Q: What does ωB97M-V//ωB97X-D3(BJ) give for gaseous GeFBr3 (name: tribromofluorogermane)?
A: The Br 4p component of the MO hosting the attached electron after geometry relaxation of the anion is 57 %, the Ge 4s component of the MO hosting the attached electron after geometry relaxation of the anion is 30 %, the Ge 4p component of the MO hosting the attached electron after geometry relaxation of the anion is 8 % and the excess-electron orbital RMS radius (optimised anion) is 2.5 angstrom.

Q: What does ωB97M-V//ωB97X-D3(BJ) give for gaseous CF2Br2 (name: dibromodifluoromethane)?
A: The Br 4p component of the MO hosting the attached electron after geometry relaxation of the anion is 53 %, the C 2s component of the MO hosting the attached electron after geometry relaxation of the anion is 19 %, the C 2p component of the MO hosting the attached electron after geometry relaxation of the anion is 17 %, the F 2p component of the MO hosting the attached electron after geometry relaxation of the anion is 6 %, the excess-electron MO fraction outside the free atoms' occupied AO shells (optimized anion) is 4 % and the excess-electron orbital RMS radius (optimised anion) is 2.1 angstrom.

Task: estimate the ωB97M-V//ωB97X-D3(BJ) result for gaseous SnClBr3 (name: tribromochlorotin).
Answer: Br 4p component of the MO hosting the attached electron after geometry relaxation of the anion 50 %, Sn 5s component of the MO hosting the attached electron after geometry relaxation of the anion 33 %, Sn 5p component of the MO hosting the attached electron after geometry relaxation of the anion 8 %, Cl 3p component of the MO hosting the attached electron after geometry relaxation of the anion 6 % and excess-electron orbital RMS radius (optimised anion) 2.6 angstrom

Q: What does ωB97M-V//ωB97X-D3(BJ) give for gaseous BrF (name: bromine monofluoride)?
A: The Br 4p component of the MO hosting the attached electron after geometry relaxation of the anion is 86 %, the F 2p component of the MO hosting the attached electron after geometry relaxation of the anion is 11 % and the excess-electron orbital RMS radius (optimised anion) is 1.5 angstrom.

Task: estimate the ωB97M-V//ωB97X-D3(BJ) result for gaseous SbOBr3 (name: tribromooxoantimony).
Answer: Br 4p component of the MO hosting the attached electron after geometry relaxation of the anion 54 %, Sb 5s component of the MO hosting the attached electron after geometry relaxation of the anion 24 %, O 2p component of the MO hosting the attached electron after geometry relaxation of the anion 11 %, Sb 5p component of the MO hosting the attached electron after geometry relaxation of the anion 8 % and excess-electron orbital RMS radius (optimised anion) 2.5 angstrom

Q: What does ωB97M-V//ωB97X-D3(BJ) give for gaseous PdBr2 (name: palladium dibromide)?
A: The Br 4p component of the MO hosting the attached electron after geometry relaxation of the anion is 54 %, the Pd 4d component of the MO hosting the attached electron after geometry relaxation of the anion is 46 % and the excess-electron orbital RMS radius (optimised anion) is 2.2 angstrom.

Task: estimate the ωB97M-V//ωB97X-D3(BJ) result for gaseous Br2 (name: bromine).
Answer: Br 4p component of the MO hosting the attached electron after geometry relaxation of the anion 98 % and excess-electron orbital RMS radius (optimised anion) 1.9 angstrom

Task: estimate the ωB97M-V//ωB97X-D3(BJ) result for gaseous CF2BrCF2Br (name: 1,2-dibromotetrafluoroethane).
Answer: Br 4p component of the MO hosting the attached electron after geometry relaxation of the anion 48 %, C 2p component of the MO hosting the attached electron after geometry relaxation of the anion 27 %, F 2p component of the MO hosting the attached electron after geometry relaxation of the anion 8 %, C 2s component of the MO hosting the attached electron after geometry relaxation of the anion 8 %, excess-electron MO fraction outside the free atoms' occupied AO shells (optimized anion) 6 % and excess-electron orbital RMS radius (optimised anion) 2.3 angstrom

Task: estimate the ωB97M-V//ωB97X-D3(BJ) result for gaseous TeBr4 (name: tellurium tetrabromide).
Answer: Br 4p component of the MO hosting the attached electron after geometry relaxation of the anion 53 %, Te 5p component of the MO hosting the attached electron after geometry relaxation of the anion 40 %, Te 5s component of the MO hosting the attached electron after geometry relaxation of the anion 6 % and excess-electron orbital RMS radius (optimised anion) 2.4 angstrom